DFT results

formula & method & remark & result \\
\hline
Ge$_{0.13}$Sb$_{0.15}$Te$_{0.48}$Se$_{0.24}$ glass & r2SCAN+rVV10 & a learned potential made the glass; this method failed its lab check; its conductivities tend to be low & Allen-Feldman thermal conductivity (600 K) 0.134 W/(m K) \\
Zn$_{0.8}$Sn$_{0.12}$Hf$_{0.08}$O$_{1.2}$ glass & r2SCAN+rVV10 & a learned potential made the glass; this method failed its lab check; its conductivities tend to be low & Allen-Feldman thermal conductivity (600 K) 0.879 W/(m K) \\
Ge$_{0.36}$As$_{0.3}$Te$_{0.34}$ glass & r2SCAN+rVV10 & a learned potential made the glass; this method failed its lab check; its conductivities tend to be low & Allen-Feldman thermal conductivity (600 K) 0.164 W/(m K) \\
In$_{0.18}$As$_{0.2}$Se$_{0.62}$ glass & r2SCAN+rVV10 & a learned potential made the glass; this method failed its lab check; its conductivities tend to be low & Allen-Feldman thermal conductivity (600 K) 0.176 W/(m K) \\
Sn$_{0.58}$Zn$_{0.23}$In$_{0.19}$O$_{1.68}$ glass & r2SCAN+rVV10 & a learned potential made the glass; this method failed its lab check; its conductivities tend to be low & Allen-Feldman thermal conductivity (100 K) 0.437 W/(m K); Allen-Feldman thermal conductivity (150 K) 0.577 W/(m K); Allen-Feldman thermal conductivity (200 K) 0.674 W/(m K); Allen-Feldman thermal conductivity (250 K) 0.742 W/(m K); Allen-Feldman thermal conductivity (400 K) 0.847 W/(m K); Allen-Feldman thermal conductivity (500 K) 0.878 W/(m K) \\
Ge$_{0.13}$Sb$_{0.54}$Te$_{0.33}$ glass & r2SCAN+rVV10 & a learned potential made the glass; this method failed its lab check; its conductivities tend to be low & Allen-Feldman thermal conductivity (100 K) 0.152 W/(m K); Allen-Feldman thermal conductivity (150 K) 0.158 W/(m K); Allen-Feldman thermal conductivity (200 K) 0.160 W/(m K); Allen-Feldman thermal conductivity (250 K) 0.161 W/(m K); Allen-Feldman thermal conductivity (400 K) 0.162 W/(m K); Allen-Feldman thermal conductivity (500 K) 0.162 W/(m K) \\
HfScSiAlO$_x$N$_y$ glass (Hf:Sc:Si:Al = 58:23:14:5, O:N = 50:50) & r2SCAN+rVV10 & a learned potential made the glass; this method failed its lab check; its conductivities tend to be low & Allen-Feldman thermal conductivity (600 K) 0.917 W/(m K) \\
Sb$_{0.23}$Te$_{0.77}$ glass & r2SCAN+rVV10 & a learned potential made the glass; this method failed its lab check; its conductivities tend to be low & Allen-Feldman thermal conductivity (100 K) 0.151 W/(m K); Allen-Feldman thermal conductivity (150 K) 0.157 W/(m K); Allen-Feldman thermal conductivity (200 K) 0.159 W/(m K); Allen-Feldman thermal conductivity (250 K) 0.160 W/(m K); Allen-Feldman thermal conductivity (400 K) 0.161 W/(m K); Allen-Feldman thermal conductivity (500 K) 0.162 W/(m K) \\